{"formula": "W₄Ru₂CoCu", "sg": "Amm2, orthorhombic", "xc": "MGGAC", "DOS within ~0.2 eV of E_F [states/eV per atom]": 0.615}
{"formula": "Y₃O₂", "sg": "R3̄m, rhombohedral", "case": "using the Y₃N₂ cell parameters", "xc": "r2SCAN+rVV10", "remark": "doubtful: the average over energy may be far from the value at the Fermi level itself, and can even change the other way", "DOS within ~0.2 eV of E_F [states/eV per atom]": 0.711}
{"formula": "As₂S₂Te", "sg": "I4/mmm, tetragonal", "xc": "DFT (LDA)", "DOS within ~0.2 eV of E_F [states/eV per atom]": 0.338}
{"formula": "UCo₂P₂", "sg": "P4/nmm, tetragonal", "xc": "DFT-r2SCAN", "DOS within ~0.2 eV of E_F [states/eV per atom]": 0.428, "spin polarisation of the electronic states near the Fermi level [%]": 54.77, "G_H [GPa]": 93.53, "aggregate Young's modulus Y (VRH) [GPa]": 240.7, "elastic modulus C11 [GPa]": 314.5, "elastic modulus C12 [GPa]": 106.8}
{"formula": "Ti₄InGaC₂", "sg": "R3̄m, rhombohedral", "case": "using the Hf₄InGaC₂ cell parameters", "xc": "DFT-r2SCAN", "DOS within ~0.2 eV of E_F [states/eV per atom]": 0.390}
{"formula": "CsCl-type RhIn", "case": "uniaxial strain ε = +1% along [111]", "xc": "r2SCAN+rVV10", "DOS within ~0.2 eV of E_F [states/eV per atom]": 0.582, "mean magnitude of the group velocity on the Fermi surface [10⁵ m/s]": 3.902, "E_strained − E_unstrained [meV per atom]": 1.032, "uniaxial stress (+ tensile, − compressive) [GPa]": 2.054}
{"formula": "Ta₂Ru", "sg": "C2/m, monoclinic", "case": "uniaxial strain ε = +1.2% along [100]", "xc": "DFT-r2SCAN", "DOS within ~0.2 eV of E_F [states/eV per atom]": 0.634, "E_strained − E_unstrained [meV per atom]": 1.353, "uniaxial stress (+ tensile, − compressive) [GPa]": 2.319}
{"formula": "Ta₂NbVC₃", "sg": "Cm, monoclinic", "xc": "DFT-PBEsol", "DOS within ~0.2 eV of E_F [states/eV per atom]": 0.445}